Simulation summary

HfZrZnIn [I4/mmm, No. 139], at p = 5 GPa by DFT-r2SCAN → DOS near EF (about ±0.2 eV) 0.757 states/eV per atom
HfMoNi6 [P-6m2, No. 187] by DFT-PBEsol → DOS near EF (about ±0.2 eV) 0.740 states/eV per atom, G_VRH 92.98 GPa, E_VRH 245.7 GPa, stiffness matrix element C11 374.6 GPa, stiffness matrix element C12 163.8 GPa, stiffness matrix element C13 146.9 GPa
CaLaNiCu [Amm2, No. 38], -1.5% strain applied along the [001] axis by r²SCAN+SOC → DOS near EF (about ±0.2 eV) 0.720 states/eV per atom, mean Fermi velocity ⟨vF⟩ 3.536 10⁵ m/s
Ag2CuAl [P4mm, No. 99] by DFT-r2SCAN → DOS near EF (about ±0.2 eV) 0.242 states/eV per atom, mean Fermi velocity ⟨vF⟩ 11.16 10⁵ m/s, direction-averaged ωp 7.672 eV, bare in-plane plasma frequency ωp,ab 7.867 eV, ħω_p,c 7.266 eV, orientationally averaged ρλ figure of merit 10.11 10⁻¹⁶ Ω m²
NbNi3Si4 [R3, No. 146] by optB88-vdW → DOS near EF (about ±0.2 eV) 0.501 states/eV per atom
AgAl7 [Cmmm, No. 65] by HSE12 (remark: doubtful) → DOS near EF (about ±0.2 eV) 0.266 states/eV per atom
PbGe7 [R3, No. 146] by DFT-r2SCAN → DOS near EF (about ±0.2 eV) 0.239 states/eV per atom
YGe2 [I4/mmm, No. 139] by DFT (LDA) → DOS near EF (about ±0.2 eV) 0.377 states/eV per atom, mean Fermi velocity ⟨vF⟩ 7.246 10⁵ m/s
Mg2ScSn [P4/mmm], at 6 GPa by DFT (LDA) → DOS near EF (about ±0.2 eV) 0.351 states/eV per atom, mean Fermi velocity ⟨vF⟩ 6.494 10⁵ m/s
YPtAu2 [I4/mmm, No. 139] by BEEF-vdW → DOS near EF (about ±0.2 eV) 0.365 states/eV per atom, mean Fermi velocity ⟨vF⟩ 6.503 10⁵ m/s
Hf4FeNi [P4/mmm, No. 123] by HSE12 → DOS near EF (about ±0.2 eV) 0.675 states/eV per atom
Nb2MoZn [P4/mmm, No. 123], -2.25% strain applied along the [110] axis by DFT-PBEsol → DOS near EF (about ±0.2 eV) 0.485 states/eV per atom, E_strain 5.482 meV per atom, uniaxial stress (+ tensile, − compressive) -5.015 GPa